Simulation summary

RPBE ΔSCF on r²SCAN+rVV10 geometries run on Mo(110) surface with a 1/2 ML (2×1) oxygen overlayer in threefold sites, N atom (in C6H18N3Ti; bonded to 2 C and Ti, and to Mo of the surface) of the adsorbed product of the step Ti(NMe2)4 → Ti(NMe2)3* + NMe2*, adsorption density 0.89 nm⁻² (remark: not checked against measurements; the product may have lower forms) finished: N 1s binding energy shift with respect to N bound to 2 C and one Ti in gas-phase TDMAT (work function of the adsorbate-free surface added) = 0.33 eV
HSE06 ΔSCF on r²SCAN geometries run on β-silicon nitride in P6₃/m, complex of H in an interstitial position and H in an interstitial position, charge 0, atom: N with 3 Si at 1.73 to 1.74 Å, 2.5 Å from the defect (remark: such values missed their lab check) finished: ΔE_B(N 1s) relative to the same site in the perfect lattice = -0.07 eV, N 1s BE shift referenced to the mean over N sites in the pristine host = 0.03 eV
PBEsol ΔSCF on HSE06 geometries run on SiO₂-on-Si₃N₄ structure, N atom (bonded to 3 Si at 1.73 to 1.79 Å; 4.9 Å from the defect's centre; 3.1 Å into the amorphous Si3N4 from the interface) at an O vacancy (charge 0; 0.4 Å into the amorphous Si3N4 from the interface) in a stack (remark: atoms' shifts narrowly missed their lab check; one small model of the interface) finished: N 1s binding energy shift relative to the average inside the defect-free amorphous Si₃N₄ = 0.23 eV, initial-state contribution to the N 1s core-level shift relative to the mean line position inside defect-free amorphous Si₃N₄ = 0.25 eV, core-hole relaxation contribution to the N 1s chemical shift vs. the defect-free a-Si₃N₄ interior average = -0.02 eV
PBEsol ΔSCF on r²SCAN+rVV10 geometries run on pristine GaAs (110) facet, N atom (in C2H6N; bonded to 2 C, and to Ga of the surface) of the adsorbed product of the step SiMe3(NMe2) → SiMe3* + NMe2*, adsorption density 0.74 nm⁻² (remark: not checked against measurements; the product may have lower forms) finished: XPS chemical shift of N 1s with respect to N bonded to 2 C and one Si in gaseous (dimethylamino)trimethylsilane = -1.62 eV